Calculated properties

We ran HSEsol on LiCuGa2Se2S2 (C2) and found that its polycrystalline P-wave velocity is 4.744 km/s, its v$_t$ (polycrystal) is 2.538 km/s and its Debye temperature from elastic wave velocities is 309.5 K.
When the indium chromium oxide InCrO$_2$ (R$\bar{3}$m, no. 166) (+1.5% biaxial (11$\bar{2}$0) strain at constant perpendicular cell length) is calculated with HLE17, the near-Fermi-level density of states (DOS, window half-width ≈ 0.2 eV) is 0.085 states/eV per atom and the largest local spin magnetic moment μ$_{spin}$ is 3.079 μ_B.
We ran r²SCAN on InN (indium nitride) (uniaxially strained by -2.4% along [11$\bar{2}$0], zero transverse strain) and found that its mean distance to the closest neighbouring atom is 2.143 angstrom, its shortest N–neighbor distance in the first coordination shell is 2.143 angstrom and its distance from nitrogen to the furthest atom in its first coordination sphere is 2.155 angstrom.
When sulvanite-type Cu3VTe4 (P-43m) is calculated with TM, the volume per atom is 24.2 Å3/atom.